With ωB97X-D3(BJ), we obtain for gaseous IrCp(C2H4)2 (name: (cyclopentadienyl)bis(ethylene)iridium) a zero-point energy of 5.330 eV.